{"compound": "dissociative electron capture by SO to give S + O⁻ in the gas phase", "method": "r2SCAN-D4//ωB97X-D3(BJ)", "remark": "not checked against measurements", "Eth (thermochemical, 0 K) [eV]": 4.16}
{"compound": "body-centered cubic Mo(110) with one adsorbed S atom in each surface cell", "system": "112 Å² surface cell", "method": "r2SCAN + Boltzmann transport", "remark": "this method missed its lab check", "drift-momentum loss fraction 1 − p on electron scattering (specular = 0)": 0.285, "resistivity increase due to surface scattering times film thickness, per surface, for thick films, averaged over the direction of current flow [μΩ cm nm]": 3.01, "surface-scattering contribution to the resistivity–thickness product per surface, thick-film limit, current along [001] [μΩ cm nm]": 3.53, "surface-scattering contribution to the resistivity–thickness product per surface, thick-film limit, current along [1-10] [μΩ cm nm]": 2.48, "defect cross-section for diffuse scattering [Å²]": 20.1, "ρt (defective) − ρt (clean), scaled to an areal defect density of 1 nm⁻² [μΩ cm nm]": 2.12}
{"compound": "pristine MgO(100)", "system": "Si atom (bonded to N and 3 C) of intact adsorbed SiMe3(NMe2), coverage 0.71 per nm²", "method": "r2SCAN+rVV10", "r(Si-N) [Å]": 1.78, "smallest bonded Si–C distance [Å]": 1.87, "longest Si–C bond length [Å]": 1.88, "Δz above the uppermost heavy atom of the adsorbate-free surface [Å]": 3.4}
{"compound": "gas-phase reaction Ti(iBu)(NMe2)3 → TiH(NMe2)3 + Me2C=CH2", "method": "ωB97M-V//PBE0-D3(BJ)", "remark": "not checked against measurements", "reaction enthalpy at 298 K [kJ mol⁻¹]": 101.4, "G(products) − G(reactants) at 298 K and 1 bar [kJ mol⁻¹]": 50, "G(products) − G(reactants) at 500 K and 1 bar [kJ mol⁻¹]": 13, "G(products) − G(reactants) at 700 K and 1 bar [kJ mol⁻¹]": -25}
{"compound": "gas-phase dissociation BF3(OH2)⁺ (in loosely held pieces) → BF2(OH2) + F⁺", "method": "ωB97M-V//ωB97X-D3(BJ)", "remark": "not checked against measurements", "0 K dissociation energy [eV]": 12.75}
{"compound": "diamond-cubic Ge", "system": "substitutional molybdenum, net spin 2 μB at charge 0 and 1 μB at charge -1", "method": "HSE06", "remark": "the spin is unsure; such barriers missed their lab check, and real ones can be far lower", "classical electron-capture energy barrier from the crossing of the configuration-coordinate curves, initial charge 0 [eV]": 0.00, "Marcus barrier for electron capture in charge state 0 [eV]": 0.00, "classical activation energy for hole capture at charge -1, from the CC diagram [eV]": 2.02, "Marcus hole-capture barrier, q = -1 [eV]": 1.63}
{"compound": "antipolar orthorhombic (Pbca) Hf0.5Zr0.5O2 with Ca on 3.12% of the cation sites and compensating vacancies on 1.56% of the O sites", "system": "clamped to the polar phase's (001) plane at +2% biaxial strain, in its own lowest orientation, one quasi-random Zr16Hf15CaO63 cell", "method": "HSE06 on r2SCAN+rVV10 geometries", "remark": "not checked against measurements", "computed electronic band gap (counting any defect levels) [eV]": 5.54}
{"compound": "gas-phase reaction GeMe3(dmp) → GeMe3 + dmp", "system": "dmp: 3-dimethylaminopropyl", "method": "PBE0-D3(BJ)", "remark": "not checked against measurements", "enthalpy of bond dissociation at 298 K [kJ mol⁻¹]": 312.3, "reaction entropy at 298 K and 1 bar [J/(mol K)]": 203}
{"compound": "t-Te", "system": "interstitial zinc atom", "method": "DD-RSH-CAM", "remark": "an unsure finite-size correction; a lower state may be missing; spin-orbit coupling matters here, and is left out; a charge may not be stable; this method missed its lab check", "E(2+/0) - E_VBM [eV]": 0.29, "E_CBM - E(2+/0) [eV]": 0.16}
{"compound": "H interstitial near the SiO2–Si(110) interface", "system": "1.5 Å into the Si from interface 1, bonded to 2 Si at charge +1, bonded to 1 Si at charge -1", "method": "HISS", "remark": "one site in one model; shallow levels aren't counted; its depth differs with its charge", "charge state of lowest formation energy with EF at the silicon valence band edge [e]": 1, "stable charge state with the Fermi level at the conduction band minimum of Si [e]": -1}
{"compound": "clean (001) surface of silicon with 2×1 periodicity", "system": "reaction AsH3(g) → AsH2* + H* (dissociative adsorption) at neighbouring atoms of two dimers in one row (bare Ge and bare Ge), 2.36 nm² cell", "method": "transition-state theory on rev-vdW-DF2//r2SCAN+rVV10", "remark": "r2SCAN+rVV10 missed its lab check on barriers; a state with two lone dangling bonds may have a lower, spin-polarized form", "log10 of the gas-surface reaction rate in s⁻¹ per free site at a reactant gas pressure of 1 Torr and 400 °C": 3.9, "log10 of the gas-surface reaction rate in s⁻¹ per free site at a reactant gas pressure of 1 Torr and 600 °C": 3.6, "log10 of the gas-surface reaction rate in s⁻¹ per free site at a reactant gas pressure of 1 Torr and 800 °C": 3.4, "log10 of the gas-surface reaction rate in s⁻¹ per free site at a reactant gas pressure of 1 Torr and 1000 °C": 3.3, "log10(k/s⁻¹) from the adsorbed state at 400 °C": 9.5, "log10(k/s⁻¹) from the adsorbed state at 600 °C": 10.1}
{"compound": "isolated slab with 6 metal-atom layers built from bulk ferroelectric Pca21 HfO2 in the (001) orientation", "system": "polar axis c, with 1 × (NH2⁻ added on the positive face and H⁺ added on the negative face) per 26 Å² cell", "method": "one-shot HSE06 on r2SCAN+rVV10 orbitals and geometries", "remark": "not checked against measurements; rough, as the bare film leaves this phase", "ΔE_rxn per pair of charges added to the faces (clean-slab reference, NH3 consumed, exothermic if negative) [eV]": 0.145}
{"compound": "amorphous SiO2 with 4.1 OH/nm²", "system": "bis(ethylcyclopentadienyl)ruthenium adsorbed on a full inhibitor layer of butyl(dimethylamino)dimethylsilane (bound by SiMe2(nBu)(NMe2) + H* → SiC6H15* + C2H7N; 2.1 per nm²), 1.45 nm² cell", "method": "transition-state theory on rev-vdW-DF2//r2SCAN+rVV10", "remark": "not checked against measurements; one patch of a glass that a learned potential made; the slab has a lower form; with estimated vibrations", "Arrhenius E_des for intact molecular desorption at 250 °C [eV]": 0.57, "base-10 logarithm of the rate constant for desorption of the intact molecule in s⁻¹ at 150 °C": 11.5, "base-10 logarithm of the rate constant for desorption of the intact molecule in s⁻¹ at 250 °C": 12.8}
{"compound": "gaseous MoHF4⁺", "system": "singlet, rearranged, cation of: tetrafluorohydridomolybdenum", "method": "ωB97X-D3(BJ)", "remark": "lacks the spin-orbit correction", "Hirshfeld charge q(Mo) [e]": 1.18, "Hirshfeld charge q(H) [e]": 0.33, "least positive Hirshfeld charge at a single F center [e]": -0.19, "Hirshfeld charge of the most positive fluorine atom [e]": -0.02}
{"compound": "a-MgSiO3", "system": "reaction Mg-O + HF → Mg-F + H-O of one molecule with one Mg-O bond, at one 3.05 Å bond picked as typical, with the attacked Mg bonded to 5 O, and the leaving O to 2 Si at angles of 77° and 149° to the bond", "method": "PBE0-D3(BJ) on r2SCAN+rVV10 geometries", "remark": "not checked against measurements; a learned potential made the glass; other bonds change too; the search is unsure in glasses with a metal; counted from a lower form of the glass", "energy of the pre-reaction complex relative to the gas-phase molecule and the bare glass [eV]": -0.53}
{"compound": "low-density a-InGaZnO4 model with ρ = 5.24 g·cm⁻³", "system": "O atom (bonded to 2 In, 1 Ga and 1 Zn at 1.91 to 2.35 Å), defect-free, quenched sample 2", "method": "r2SCAN", "remark": "such values missed their lab check; a learned potential made the glass", "¹⁷O quadrupolar coupling constant C_Q [MHz]": 3.62, "asymmetry parameter η of the electric field gradient tensor": 0.12}
{"compound": "cubic AlNi", "space_group": "No. 221", "system": "free-standing (110) slab, 3.04 nm thick,, 15 atomic layers, with 8.6 F atoms/nm² adsorbed in an ordered layer on the top face", "method": "RPBE on rescaled r2SCAN geometries", "DOS(EF) normalised by the number of atoms in the conductor [states/(eV atom)]": 0.448}
{"compound": "the aqueous conversion of [CoCl5(H2O)]²⁻ (octahedral, singlet) to [CoCl5]²⁻ (trigonal bipyramidal, quintet)", "system": "balanced by liquid water", "method": "PBE0-D3(BJ)/SMD//B3LYP-D4 with no outer waters", "remark": "not checked against measurements; a closed shell was kept, though an open one is lower; a species may have a lower form", "ΔG° at 25 °C [kJ mol⁻¹]": -57.6}
{"compound": "monoclinic ZrHfO4", "space_group": "No. 7", "system": "oxygen divacancy (V_{O}–V_{O}), polar orthorhombic phase, Hf and Zr in alternate (001) planes, charge +1, spin 1/2, on the O site with 1 Hf and 2 Zr at a mean 2.11 Å and the O site with 2 Hf and 2 Zr at a mean 2.19 Å, about C1 symmetry, nucleus: Hf with 6 O at 2.03 to 2.24 Å, 3.91 Å from the atom with the most spin", "method": "HSE06", "remark": "the isotropic part lacks core polarization", "smallest-magnitude principal value of the ¹⁷⁷Hf hyperfine tensor [MHz]": 78.6, "hafnium-177 hyperfine interaction tensor eigenvalue with the middle absolute value [MHz]": 80.2, "hafnium-177 hyperfine interaction tensor eigenvalue farthest from zero [MHz]": 102}
{"compound": "amorphous oxide of Ga and Zn in the atomic ratio 1:5", "system": "Zn atom (bonded to 4 O; 2.54 Å from the defect) at interstitial H (charge -1; as a hydroxyl; nearest metals Zn at 2.2 Å, Ga at 2.3 Å, Zn at 2.5 Å, Zn at 2.6 Å and Zn at 2.7 Å)", "method": "r2SCAN", "remark": "such values missed their lab check; a learned potential made the glass; metals trap two of the electrons, and in HSE06 such forms are almost never as stable as charge +1; includes a lasting rearrangement of the glass", "zinc-67 quadrupolar coupling C_Q [MHz]": -29.4, "asymmetry parameter η of the electric field gradient tensor": 0.77}
{"compound": "short-circuited Pt(001)/PbTiO3(001)/Pt(001) capacitor with a tetragonal P4mm film", "system": "17 cation planes thick, ending in TiO2, at -3% biaxial strain, fcc Pt strained to fit the film, abrupt single-domain model", "method": "PBEsol with a finer k-mesh on r2SCAN+rVV10 geometries", "remark": "the same calculation in HSE06 missed its lab check", "electron SBH at the interface on the tail side of the polarization vector [eV]": 1.13, "n-type Schottky barrier with polarisation pointing towards the interface [eV]": 1.31, "hole barrier height for polarization directed away from the interface [eV]": 0.63, "Schottky barrier for holes ΦBp (P toward the contact) [eV]": 0.45}
{"compound": "adsorbed CH3C(CH3)NCCH3 on Si-terminated CoSi2(111)", "method": "RPBE//rev-vdW-DF2", "remark": "the same calculation in rev-vdW-DF2 missed its lab check", "energy of formation from CH4(g), NH3(g) and H2(g) [eV]": 6.09}
{"compound": "wurtzite AlN", "system": "silver incorporated on the aluminum sublattice, charge -2, no free-carrier scattering, 1e20 defects/cm³, averaged over directions", "method": "PBEsol (partly with r2SCAN force constants) + T-matrix and Boltzmann transport", "remark": "the same calculation in r2SCAN missed its lab check on dopants that give free carriers; the defect's scattering is probably a little low; from a small supercell, whose images affect the defect strongly", "lattice thermal conductivity reduction at 300 K [%]": 66, "excess thermal resistivity at 300 K [m K/kW]": 6.1}
{"compound": "isolated N adatom on Ir(111)", "method": "r2SCAN+rVV10", "distance to the closest Ir atom at the energetically most favorable site [Å]": 1.94, "adatom height at the lowest-energy site, relative to the outermost atom of the clean surface [Å]": 1.13, "QTAIM (Bader) charge at the minimum-energy site [e]": -0.79, "adatom local spin magnetic moment, magnitude, by Hirshfeld analysis at the energetically most favourable site [Bohr magnetons]": 0.00, "ΔE_hcp-fcc [eV]": -0.093}